formula; symmetry; case; functional; remark; result
α-quartz SiO2; P3221; S on O's site next to interstitial Li, net spin 0 μB at charge +1 and 1 μB at charge 0; HISS; "one charge is never the lowest (negative U); the pair isn't bound at some charges"; "offset ΔQ of the potential energy curve minima for charge states +1 and 0 7.72 amu^½ Å; maximum displacement of any atom between the q = +1 and q = 0 geometries 1.02 Å"
interstitial O near the a-Al₂O₃/a-InGaZn₄O₇ interface; -; 0.7 Å into the amorphous Al2O3 from interface 1, bonded to 1 Al + 3 Zn at charge +1, bonded to 1 Al + 1 Ga + 1 Zn at charge -2; hybrid DFT (HSE06); "one site in one model; a metastable level; the defect moves or rebonds away from this site; not converged with the cell's size; this method missed its lab check; includes rebonding"; total mass-weighted displacement, 0/-1 8.6 amu^½ Å
cubic diamond (C); -; Nᵢ, net spin moment: 1 μB for charge 0, 0 μB for charge -1; hybrid DFT (HSE06); -; "offset ΔQ of the potential energy curve minima for charge states 0 and -1 0.24 amu^½ Å; maximum displacement of any atom between the q = 0 and q = -1 geometries 0.02 Å"
O vacancy near the a-SiO₂/monolayer-MoS₂ interface; -; 2-coordinated site (all Si) in amorphous SiO₂, 7.3 Å away from interface 2; HSE06+D3(BJ); "one site in one model; not converged with the cell's size; this method missed its lab check; includes rebonding"; total mass-weighted displacement, +2/0 32.9 amu^½ Å
monoclinic HfO2; P21/c; C on O's site next to a vacancy of O, on the O site with 4 Hf neighbours at a mean 2.20 Å and the O site with 3 Hf neighbours at a mean 2.08 Å, net spin 0 μB at charge 0 and 1 μB at charge -1; HISS; -; "offset ΔQ of the potential energy curve minima for charge states 0 and -1 3.35 amu^½ Å; maximum displacement of any atom between the q = 0 and q = -1 geometries 0.16 Å"
bixbyite In2O3; Ia-3; Ga on In's site next to a vacancy of In, on the In site with 6 O neighbours at a mean 2.19 Å and the In site with 6 O neighbours at a mean 2.19 Å, net spin 0 μB at charge -1 and 1 μB at charge -2, in a metastable form at charge -1; hybrid DFT (HSE06); one charge is never the lowest (negative U); "offset ΔQ of the potential energy curve minima for charge states -1 and -2 5.86 amu^½ Å; maximum displacement of any atom between the q = -1 and q = -2 geometries 0.89 Å"
α-quartz GeO₂; P3₁21, No. 152; Vac_Ge, M_tot = 1 μ_B at q = -1, M_tot = 0 μ_B at q = -2, metastable state at q = -1; hybrid DFT (HSE06); one charge is never the lowest (negative U); "offset ΔQ of the potential energy curve minima for charge states -1 and -2 7.42 amu^½ Å; maximum displacement of any atom between the q = -1 and q = -2 geometries 1.04 Å"
alpha-Al2O3; R-3c; Zn on Al's site next to interstitial H, net spin 2 μB at charge +2 and 1 μB at charge +1; HISS; it has rearranged away from the named sites; "offset ΔQ of the potential energy curve minima for charge states +2 and +1 5.82 amu^½ Å; maximum displacement of any atom between the q = +2 and q = +1 geometries 0.68 Å"
4H-SiC; P6₃mc, No. 186; Mg_Si-B_C, carbon and silicon sites both quasi-cubic, net magnetic moments of 0 and 1 μB for charge states -1 and -2 respectively, charge state -1 in a metastable configuration; HISS; -; "offset ΔQ of the potential energy curve minima for charge states -1 and -2 0.89 amu^½ Å; maximum displacement of any atom between the q = -1 and q = -2 geometries 0.13 Å"
ZB InP; -; Re_In, net spin moment: 2 μB for charge +2, 1 μB for charge +1; HISS; -; "offset ΔQ of the potential energy curve minima for charge states +2 and +1 1.55 amu^½ Å; maximum displacement of any atom between the q = +2 and q = +1 geometries 0.04 Å"
wurtzite GaN; P63mc; Cd on Ga's site next to Mg on Ga's site, net spin 2 μB at charge 0 and 1 μB at charge -1; DD-r2SCAN; -; "offset ΔQ of the potential energy curve minima for charge states 0 and -1 1.39 amu^½ Å; maximum displacement of any atom between the q = 0 and q = -1 geometries 0.07 Å"
ZrSiO4; I41/amd; P on Si's site, net spin 1 μB at charge 0 and 0 μB at charge -1, in a metastable form at charge 0; hybrid DFT (HSE06); "one charge is never the lowest (negative U); it has rearranged away from the named sites"; "offset ΔQ of the potential energy curve minima for charge states 0 and -1 7.24 amu^½ Å; maximum displacement of any atom between the q = 0 and q = -1 geometries 0.99 Å"
vacant As site near the boundary between Al₂O₃ and In₀.₅Ga₀.₅As(110); -; 7.1 Å into the In₀.₅Ga₀.₅As from interface 1, the upper (110) face of In₀.₅Ga₀.₅As against Al₂O₃, site bonded to 2 Ga + 2 In; hybrid DFT (HSE06); "one site in one model; one charge is only metastable; this method missed its lab check"; total mass-weighted displacement, +1/0 7.8 amu^½ Å
ordered Hf₀.₅Zr₀.₅O₂; Pc, No. 7; Vac_Zr-Vac_O, 2Hf+1Zr-coordinated O site (mean 2.11 Å), net spin polarization 1 μB in the +1 charge state and 0 μB in the 0 charge state, 0 state taken in its metastable configuration; hybrid DFT (HSE06); -; "offset ΔQ of the potential energy curve minima for charge states +1 and 0 2.89 amu^½ Å; maximum displacement of any atom between the q = +1 and q = 0 geometries 0.28 Å"
wurtzite AlN; -; Vac_N-Hf_Al, net spin moment: 2 μB for charge 0, 1 μB for charge -1; HISS; -; "offset ΔQ of the potential energy curve minima for charge states 0 and -1 1.27 amu^½ Å; maximum displacement of any atom between the q = 0 and q = -1 geometries 0.10 Å"
cubic GaAs; -; Au_Ga, net spin moment: 2 μB for charge 0, 1 μB for charge -1; DD-r2SCAN; the spin is unsure; "offset ΔQ of the potential energy curve minima for charge states 0 and -1 2.49 amu^½ Å; maximum displacement of any atom between the q = 0 and q = -1 geometries 0.09 Å"